Simulation summary

the reaction SiHCH3* → CH3* + SiH* on Ni/Si-terminated NiSi(010) (axes b < a < c) by RPBE//rev-vdW-DF2 → activation barrier from the adsorbed reactant 1.06 eV
reaction CH3OH* → CH3O* + H* on Ru(0001) precovered with 1.3 DMPD per nm², 1.59 nm² cell, dmpd: 2,4-dimethylpentadienyl by r2SCAN+rVV10//rev-vdW-DF2 (remark: the same calculation in rev-vdW-DF2 missed its lab check on clean surfaces' barriers) → activation barrier from the adsorbed reactant 0.65 eV, reverse activation barrier from the separately adsorbed products 1.34 eV
the reaction CH2CCHNH2* → CH2CCHNH* + H* on Al/Cu-terminated θ-CuAl2(101) by rev-vdW-DF2 (remark: this method missed its lab check) → activation barrier from the adsorbed reactant 0.82 eV, energy of the transition state relative to the gas-phase reactant -1.38 eV
Rh(CH2CHCH2)(CO)2_ads → Rh(CO)2_ads + CH2CHCH2_ads on the Rh(111) slab (areal density of preadsorbed CH2CHCH2 = 2.0 nm⁻²), 1.01 nm² of surface per periodic cell by RPBE//rev-vdW-DF2 (remark: the layer rearranges into a higher form than its reference, and a lower one may exist; DFT didn't follow the whole path) → activation barrier from the adsorbed reactant 1.64 eV, energy of the transition state relative to the gas-phase reactant 0.42 eV, energy of the transition state less that on the clean surface, both relative to the gas 1.11 eV
reaction MoO2(acac)2* → MoO2(CH3C(O)CC(CH3)O)(acac)* + H* on Mo(110) precovered with 9.1 CO per nm², 1.75 nm² cell, acac: acetylacetonate by optB88-vdW//rev-vdW-DF2 (remark: the same calculation in rev-vdW-DF2 missed its lab check on clean surfaces' barriers) → activation barrier from the adsorbed reactant 1.03 eV, energy of the transition state relative to the gas-phase reactant -2.91 eV, energy of the transition state less that on the clean surface, both relative to the gas 2.36 eV
the reaction MeCpH* → (MeCp)* + H* on Si-terminated HfSi(210) (axes b < c < a), MeCpH: 1-methylcyclopentadiene by r2SCAN+rVV10//rev-vdW-DF2 (remark: the same calculation in rev-vdW-DF2 missed its lab check; the saddle is mainly another motion than the bond's breaking) → activation barrier from the adsorbed reactant 0.63 eV, energy of the transition state relative to the gas-phase reactant -0.70 eV
the reaction Hf(NH3)Cl4* → Hf(NH3)Cl3* + Cl* on Hf/N-terminated HfN(100) by optB88-vdW//rev-vdW-DF2 (remark: the same calculation in rev-vdW-DF2 missed its lab check) → activation barrier from the adsorbed reactant 0.90 eV
the reaction Ni(dmap)2* → Ni(CH3N(CH3)CH2C(CH3)O)(dmap)* + H* on Al/Ni-terminated NiAl(110) precovered with 21.9 Ni per nm², 1.64 nm² cell, dmap: 1-dimethylamino-2-propoxide by rev-vdW-DF2 (remark: this method missed its lab check on clean surfaces' barriers) → activation barrier from the adsorbed reactant 0.82 eV, energy of the transition state relative to the gas-phase reactant -1.96 eV
the reaction AlCl4* → AlCl3* + Cl* on Al/Cu-terminated η2-CuAl(001) (axes b < c < a) by r2SCAN+rVV10//rev-vdW-DF2 (remark: the same calculation in rev-vdW-DF2 missed its lab check) → activation barrier from the adsorbed reactant 0.07 eV
surface reaction CH2CH(CH2)O_ads → CH2CH(CH)O_ads + H_ads on single-crystal Pt(111) by optB88-vdW//rev-vdW-DF2 (remark: the same calculation in rev-vdW-DF2 missed its lab check) → activation barrier from the adsorbed reactant 1.16 eV
reaction Si2Cl6* → 2 SiCl3* on Co/Si-terminated CoSi(100) precovered with 13.7 Si per nm², 1.17 nm² of surface per periodic cell by rev-vdW-DF2 (remark: this method missed its lab check on clean surfaces' barriers; the barrier may be too low, as DFT didn't follow the whole path; DFT didn't follow the whole path) → activation barrier from the adsorbed reactant 0.54 eV, energy of the transition state relative to the gas-phase reactant -0.07 eV
the reaction CH3N(CH3)CH2CH(O)N(CH3)CH3* → CH3N(CH3)CH2CHN(CH3)CH3* + O* on Co(0001) by RPBE//rev-vdW-DF2 → activation barrier from the adsorbed reactant 0.51 eV